Computed values

1. monoclinic HfO2 (space group P21/c), Lu on Hf's site next to S on O's site, charge -1, on the O site with 3 Hf at 2.04 to 2.14 Å, atom: S with 4 Hf at 2.37 to 3.16 Å, 1 Lu at 2.63 Å and 8 O at 2.66 to 3.00 Å, part of the defect: HSE06 ΔSCF on r2SCAN geometries (remark: such values missed their lab check, which had only other elements) S 2p core-level shift with respect to S_O in the 0 charge state -0.34 eV
2. single-layer MoS2 with an amorphous HfO2 overlayer, S atom (bonded to 3 Mo at 2.35 to 2.36 Å; 3.1 Å from the defect's centre; 1.6 Å into the monolayer MoS2 from the other interface) at an S vacancy (charge +1; spin moment 1 μB; 1.5 Å into the monolayer MoS2 from the interface) in a stack: HSE06 ΔSCF on HSE06+D3(BJ) geometries (remark: atoms' shifts narrowly missed their lab check; one small model of the interface; the mean of any spin-split line; includes a move of the unpaired electrons, which photoemission may not show) S 2p chemical shift relative to the same atom in the absence of the defect 0.24 eV